cubic copper [Fm-3m, #225], Nb_Cu at the (111) CTB | PBEsol on r2SCAN geometries (remark: not checked against measurements) | ΔE_seg (site adjacent to the fault plane, nearest position, negative = segregation favored) 0.046 eV | minimum segregation energy among sites near the fault, negative if attractive -0.006 eV
hexagonal silicon carbide [P63mc, #186], one Sc atom replacing one Si atom at the (5,3)-type triple Shockley SF on (0001), 4H polytype, Zhdanov notation read towards the Si face, charge state -1 | HSE06 on r2SCAN geometries (VASP) (remark: not checked against measurements; uncertain by about 0.01 eV from the potential step across the fault) | energy change on moving the guest from a bulk cubic site on its lower-energy side of the polar fault to the site nearest the fault plane (negative if bound) 0.324 eV | energy change on moving the guest from a bulk cubic site on its lower-energy side of the polar fault to the lowest-energy site near the fault (negative if bound) 0.083 eV
Co/Si-terminated CoSi(100) with one Co atom 0.1 Å below the surface replaced by Hf | BEEF-vdW on rescaled rev-vdW-DF2 geometries (remark: the same calculation in rev-vdW-DF2 missed its lab check on pure metals) | segregation energy ΔE_seg referenced to a like site 4.3 Å beneath the surface (negative values favour this site) -1.92 eV
hexagonal ruthenium [P63/mmc, #194], S_Ru at the (10-11) CTB | r²SCAN (remark: not checked against measurements; a lower structure may be missing) | segregation energy at the smaller site in the fault plane (negative = bound) -1.056 eV
Rh [Fm-3m], Au on Rh's site at the intrinsic stacking fault on (111) | PBEsol on r2SCAN geometries (remark: not checked against measurements) | ΔE_seg (site adjacent to the fault plane, nearest position, negative = segregation favored) -0.023 eV
hexagonal gallium nitride [P63mc, #186], Ga-site Mg at the (11-20) prism-plane stacking fault, R = 1/2[1-101], q = -1 | HSE06 on r2SCAN geometries (remark: not checked against measurements) | ΔE_seg (site adjacent to the fault plane, nearest position, negative = segregation favored) -0.135 eV